Calculated properties

gas-phase formation of Al(C2H5)2(CH3) and Zn(C2H5)(CH3) from Al(C2H5)(CH3)2 and Zn(C2H5)2 via ligand exchange | PW6B95-D3(BJ) on a saddle from the learned potential OrbMol-v2 (remark: not checked against measurements; DFT didn't confirm this saddle) | transition-state electronic energy relative to the separated reactants (singlet path): -63.5 kJ/mol
Cl:Si0.5Ge0.5(100)-2×1 with one terminal Cl on each of the two atoms of every dimer, one impact of a neutral 25 eV Ne atom, incident along the normal, aimed at a point 0.1 Å from the highest Si atom, on a line that passes 0.64 Å from Cl 1.9 Å above the top and 0.10 Å from Si at the top, slab at 0 K | r²SCAN molecular dynamics (remark: one trajectory, not a mean) | kinetic energy of the atoms that stay (at the run's end, after 514 fs): 4.91 eV | gain in potential energy (at the run's end, after 514 fs): 9.90 eV | energy carried off by the damping that stands for the surrounding solid (at the run's end, after 514 fs): 7.00 eV
initially bare Si(100), with buckled dimers (p(2×2)), after adsorbing 5.1 I per nm², removal of one surface atom as SiI(g), 1.18 nm² cell | rev-vdW-DF2//r²SCAN+rVV10 (remark: not checked against measurements; an upper bound) | removal energy (at the easiest site found, with any ligands taken from the surface): 5.21 eV
gas-phase ligand transfer Rh(hfacac)(CO)2 + AlH(CH3)2 -> RhH(CO)2 + Al(hfacac)(CH3)2, hfac: hexafluoroacetylacetonate | PW6B95-D3(BJ)//ωB97X-D3(BJ) (remark: not checked against measurements) | reaction enthalpy at 298 K: -93.6 kJ/mol